DFT results

Task: estimate the ωB97M-V/SMD//B3LYP-D4 result for the second intermediate in the aqueous cleavage of the Si-N bond of Si(NH2)3-NHSiF3 (a cluster model of silicon nitride) by water (3 further explicit waters, in pure water, associative path; at this point: adduct).
Answer: Si-N Wiberg bond order (bond to the leaving group) 0.61, intrinsic atomic orbital charge on the central Si 1.72 e, intrinsic atomic orbital charge on the leaving N -1.23 e and Si-O Wiberg bond order (new bond) 0.55

Task: estimate the ωB97M-V/SMD//B3LYP-D4 result for intermediate IM2 in the attack of H₃PO₄ on Si(CH₃)(NH₂)₂-NHSiH₃ (a molecular model of SiCN) leading to Si–N cleavage in water (3 further explicit waters, etchant at 1 mol/L, associative path; at this point: adduct).
Answer: Si-N Wiberg bond order (bond to the leaving group) 0.81, intrinsic atomic orbital charge on the central Si 1.67 e, intrinsic atomic orbital charge on the leaving N -1.17 e and Si-O Wiberg bond order (new bond) 0.65

Q: What does ωB97M-V/SMD//B3LYP-D4 give for the fourth transition state in the aqueous cleavage of the Si-N bond of Si(NHSiH3)3-NH2 (a cluster model of silicon nitride) by NH2O⁻ (3 further explicit waters, etchant at 1 mol/L, associative path; at this point: Si-N breaks)?
A: The Si-N Wiberg bond order (bond to the leaving group) is 0.12, the intrinsic atomic orbital charge on the central Si is 1.69 e and the intrinsic atomic orbital charge on the leaving N is -0.83 e.

Task: estimate the ωB97M-V/SMD//B3LYP-D4 result for the second intermediate formed during Si–N scission of Si(NH₂)₂(OH)-NH₂ (Si3N4 cluster model) by aqueous H₃PO₄ (3 further explicit waters, etchant at 1 mol/L, associative path; at this point: adduct).
Answer: Si-N Wiberg bond order (bond to the leaving group) 0.46, intrinsic atomic orbital charge on the central Si 1.80 e and intrinsic atomic orbital charge on the leaving N -0.77 e

Task: estimate the ωB97M-V/SMD//B3LYP-D4 result for the third intermediate in the aqueous cleavage of the Si-N bond of Si(NH2)(OH)2-NH2 (a cluster model of silicon nitride) by HF with H3O⁺ (3 further explicit waters, etchant at 1 mol/L, its parts already together, associative path; at this point: adduct).
Answer: Si-N Wiberg bond order (bond to the leaving group) 0.45, intrinsic atomic orbital charge on the central Si 1.86 e, intrinsic atomic orbital charge on the leaving N -0.76 e and Si-F Wiberg bond order (new bond) 0.52

Q: What does ωB97M-V/SMD//B3LYP-D4 give for the first intermediate in the aqueous cleavage of the Si-N bond of Si(NH2)3-N(SiH3)2 (a cluster model of silicon nitride) by HF with acetic acid (3 further explicit waters, etchant at 1 mol/L, its parts already together, associative path; at this point: adduct)?
A: The Si-N Wiberg bond order (bond to the leaving group) is 0.71, the intrinsic atomic orbital charge on the central Si is 1.76 e, the intrinsic atomic orbital charge on the leaving N is -1.32 e and the Si-F Wiberg bond order (new bond) is 0.47.

Task: estimate the ωB97M-V/SMD//B3LYP-D4 result for the third intermediate in the aqueous cleavage of the Si-N bond of Si(NH2)3-N(SiH3)2 (a cluster model of silicon nitride) by NH2OH (by its O) (3 further explicit waters, etchant at 1 mol/L, associative path; at this point: adduct).
Answer: Si-N Wiberg bond order (bond to the leaving group) 0.59, intrinsic atomic orbital charge on the central Si 1.70 e and intrinsic atomic orbital charge on the leaving N -1.32 e

Q: What does ωB97M-V/SMD//B3LYP-D4 give for the intermediate in the aqueous cleavage of the Si-N bond of Si(OH)3-NHCH3 (a cluster model of SiCN) by HF2⁻ (3 further explicit waters, etchant at 1 mol/L, associative path; at this point: adduct)?
A: The Si-N Wiberg bond order (bond to the leaving group) is 0.40, the intrinsic atomic orbital charge on the central Si is 1.89 e, the intrinsic atomic orbital charge on the leaving N is -0.62 e and the Si-F Wiberg bond order (new bond) is 0.51.

Q: What does ωB97M-V/SMD//B3LYP-D4 give for the first intermediate in the aqueous cleavage of the Si-N bond of Si(NHSiH3)2F-NHSiH3 (a cluster model of silicon nitride) by HO2⁻ (keeping its O-O bond) (3 further explicit waters, etchant at 1 mol/L, associative path; at this point: adduct)?
A: The Si-N Wiberg bond order (bond to the leaving group) is 0.68, the intrinsic atomic orbital charge on the central Si is 1.76 e, the intrinsic atomic orbital charge on the leaving N is -1.16 e and the Si-O Wiberg bond order (new bond) is 0.50.

Task: estimate the ωB97M-V/SMD//B3LYP-D4 result for the second transition state in the aqueous cleavage of the Si-N bond of Si(OH)2F-NHSiH3 (a cluster model of silicon nitride) by HF2⁻ (3 further explicit waters, etchant at 1 mol/L, associative path; at this point: 2 H transfers).
Answer: Si-N Wiberg bond order (bond to the leaving group) 0.58, intrinsic atomic orbital charge on the central Si 1.92 e and intrinsic atomic orbital charge on the leaving N -1.07 e

Q: What does ωB97M-V/SMD//B3LYP-D4 give for the first transition state in the aqueous cleavage of the Si-N bond of Si(NH2)2F-NHSiH3 (a cluster model of silicon nitride) by OH⁻ (2 further explicit waters, etchant at 1 mol/L, associative path; at this point: Si-O forms and H transfer)?
A: The Si-N Wiberg bond order (bond to the leaving group) is 0.77, the intrinsic atomic orbital charge on the central Si is 1.83 e, the intrinsic atomic orbital charge on the leaving N is -1.21 e and the Si-O Wiberg bond order (forming bond) is 0.13.

Q: What does ωB97M-V/SMD//B3LYP-D4 give for the second transition state in the aqueous cleavage of the Si-N bond of SiF3-N(SiH3)2 (a cluster model of silicon nitride) by F⁻ (3 further explicit waters, etchant at 1 mol/L, associative path; at this point: Si-O forms)?
A: The Si-N Wiberg bond order (bond to the leaving group) is 0.69, the intrinsic atomic orbital charge on the central Si is 1.97 e, the intrinsic atomic orbital charge on the leaving N is -1.33 e and the Si-O Wiberg bond order (forming bond) is 0.09.

Q: What does ωB97M-V/SMD//B3LYP-D4 give for the first intermediate along the reaction coordinate for breaking the Si-N bond of SiF₃-NHSi(OH)₃ (a cluster representing silicon nitride) with HF₂⁻ in aqueous medium (3 further explicit waters, etchant at 1 mol/L, associative path; at this point: adduct)?
A: The Si-N Wiberg bond order (bond to the leaving group) is 0.77, the intrinsic atomic orbital charge on the central Si is 2.00 e and the intrinsic atomic orbital charge on the leaving N is -1.23 e.

Task: estimate the ωB97M-V/SMD//B3LYP-D4 result for the second intermediate in the aqueous cleavage of the Si-N bond of Si(NHSiH3)2F-NHSiH3 (a cluster model of silicon nitride) by HF2⁻ with NH4⁺ (3 further explicit waters, etchant at 1 mol/L, its parts already together, associative path; at this point: adduct).
Answer: Si-N Wiberg bond order (bond to the leaving group) 0.53, intrinsic atomic orbital charge on the central Si 1.83 e and intrinsic atomic orbital charge on the leaving N -0.96 e

Task: estimate the ωB97M-V/SMD//B3LYP-D4 result for the fourth transition state in the aqueous cleavage of the Si-N bond of Si(NH2)3-N(CH3)SiH3 (a cluster model of SiCN) by acid hydrolysis with H3O⁺ (3 further explicit waters, etchant at 1 mol/L, associative path; at this point: Si-O forms and 2 H transfers).
Answer: Si-N Wiberg bond order (bond to the leaving group) 0.68, intrinsic atomic orbital charge on the central Si 1.71 e, intrinsic atomic orbital charge on the leaving N -1.01 e and Si-O Wiberg bond order (forming bond) 0.33

Task: estimate the ωB97M-V/SMD//B3LYP-D4 result for the first transition state in the aqueous cleavage of the Si-N bond of Si(OH)3-N(SiH3)2 (a cluster model of silicon nitride) by water (3 further explicit waters, in pure water, associative path; at this point: Si-O forms and 2 H transfers).
Answer: Si-N Wiberg bond order (bond to the leaving group) 0.69, intrinsic atomic orbital charge on the central Si 1.82 e, intrinsic atomic orbital charge on the leaving N -1.33 e and Si-O Wiberg bond order (forming bond) 0.49

Q: What does ωB97M-V/SMD//B3LYP-D4 give for the first transition state in the aqueous cleavage of the Si-N bond of Si(OH)3-NH2 (a cluster model of silicon nitride) by F⁻ (3 further explicit waters, etchant at 1 mol/L, associative path; at this point: Si-F forms)?
A: The Si-N Wiberg bond order (bond to the leaving group) is 0.75, the intrinsic atomic orbital charge on the central Si is 1.87 e, the intrinsic atomic orbital charge on the leaving N is -1.02 e and the Si-F Wiberg bond order (forming bond) is 0.20.

Task: estimate the ωB97M-V/SMD//B3LYP-D4 result for the first activated complex in the rupture of the Si–N linkage of Si(NH₂)₂(OH)-NHSiH₃ (cluster representing silicon nitride) by H2O with the participation of H₃PO₄ in the aqueous phase (3 further explicit waters, etchant at 1 mol/L, associative path; at this point: Si-O forms) (remark: the vibrations don't confirm a saddle).
Answer: Si-N Wiberg bond order (bond to the leaving group) 0.81, intrinsic atomic orbital charge on the central Si 1.83 e, intrinsic atomic orbital charge on the leaving N -1.20 e and Si-O Wiberg bond order (forming bond) 0.04

Task: estimate the ωB97M-V/SMD//B3LYP-D4 result for the Si-N scission intermediate (SiCN model cluster: Si(OH)₃-N(CH₃)₂, etchant: H₃PO₄, solvent: water) (3 further explicit waters, etchant at 1 mol/L, associative path; at this point: adduct).
Answer: Si-N Wiberg bond order (bond to the leaving group) 0.41, intrinsic atomic orbital charge on the central Si 1.84 e and intrinsic atomic orbital charge on the leaving N -0.47 e

Q: What does ωB97M-V/SMD//B3LYP-D4 give for the first intermediate in the aqueous cleavage of the Si-N bond of Si(NH2)3-NHSiH3 (a cluster model of silicon nitride) by H2F3⁻ (3 further explicit waters, etchant at 1 mol/L, associative path; at this point: adduct)?
A: The Si-N Wiberg bond order (bond to the leaving group) is 0.75, the intrinsic atomic orbital charge on the central Si is 1.76 e, the intrinsic atomic orbital charge on the leaving N is -1.19 e and the Si-F Wiberg bond order (new bond) is 0.46.

Task: estimate the ωB97M-V/SMD//B3LYP-D4 result for the first transition state in the aqueous cleavage of the Si-N bond of Si(OSiH3)2(NH2)-NHSiH3 (a cluster model of silicon oxynitride) by HF (3 further explicit waters, etchant at 1 mol/L, associative path; at this point: Si-F forms).
Answer: Si-N Wiberg bond order (bond to the leaving group) 0.83, intrinsic atomic orbital charge on the central Si 1.87 e, intrinsic atomic orbital charge on the leaving N -1.19 e and Si-F Wiberg bond order (forming bond) 0.10

Task: estimate the ωB97M-V/SMD//B3LYP-D4 result for TS3 for Si–N cleavage in Si(OH)₂F-NHSiH₃ (Si3N4 cluster model) by HF in water (3 further explicit waters, etchant at 1 mol/L, associative path; at this point: Si-N breaks).
Answer: Si-N Wiberg bond order (bond to the leaving group) 0.23, intrinsic atomic orbital charge on the central Si 1.98 e and intrinsic atomic orbital charge on the leaving N -0.97 e

Task: estimate the ωB97M-V/SMD//B3LYP-D4 result for the first transition state in the aqueous cleavage of the Si-N bond of Si(NH2)2(OH)-NH2 (a cluster model of silicon nitride) by HF (3 further explicit waters, etchant at 1 mol/L, associative path; at this point: Si-F forms).
Answer: Si-N Wiberg bond order (bond to the leaving group) 0.81, intrinsic atomic orbital charge on the central Si 1.83 e, intrinsic atomic orbital charge on the leaving N -1.02 e and Si-F Wiberg bond order (forming bond) 0.10

Q: What does ωB97M-V/SMD//B3LYP-D4 give for the fourth intermediate in the aqueous cleavage of the Si-N bond of Si(NH2)3-NHSiH3 (a cluster model of silicon nitride) by HF with H3PO4 (3 further explicit waters, etchant at 1 mol/L, its parts already together, associative path; at this point: adduct)?
A: The Si-N Wiberg bond order (bond to the leaving group) is 0.67, the intrinsic atomic orbital charge on the central Si is 1.78 e and the intrinsic atomic orbital charge on the leaving N is -1.19 e.